outward O transport at the C49-TiSi2(021) surface terminated by Si, axes a < c < b, the most weakly bound atom of an adsorbed layer of 4.9 O atoms/nm² (4 per cell), with the others left on the surface, from its most stable site 2.37 to 4.73 Å deep to that up to 2.37 Å deep by r2SCAN+rVV10 on rescaled rev-vdW-DF2 geometries (remark: not checked against measurements; the real surface would probably be partly covered by its own adatoms) => effective barrier for the overall process, ZPE not included 0.65 eV
nitrogen dangling bond with three Ga neighbours plus an added F atom, near the interface of SiO2 grown on the polar faces of GaN, distance from interface 2 1.1 Å, within GaN, (000-1) N-face in contact with SiO2 by DFT-HSE06 (remark: one site in one model; one charge is only metastable; a lower structure may be missing; the carrier is trapped on other atoms nearby; this method missed its lab check) => ε(+2/+1) − E_VBM, GaN -0.33 eV
(101)-oriented alpha-cristobalite SiO2 with 4.9 Q3 Si-OH surface sites per nm², band of the antisymmetric deformation of CH3 bonded to O (4 modes per cell) at the reacting site after the step O-Hf(OMe)3* + H2S → O-Hf(OMe)2(SH)* + MeOH (earlier: Hf(OMe)4 monomer binds at O-H and loses OMe as MeOH), cell area 1.6 nm² by rev-vdW-DF2 (remark: not checked against measurements; the product may have lower forms) => IR intensity per cell from the dynamic dipole normal to the surface 9.3 km/mol
gas-phase ion-pair formation e⁻ + Sb(SiMe3)Cl2 → SbCl2⁻ + SiMe3⁺ + e⁻ by PBE0-D3(BJ)//ωB97X-D3(BJ) (remark: not checked against measurements; a ground state's spin is unsure) => thermochemical reaction threshold ΔE(0 K) 6.97 eV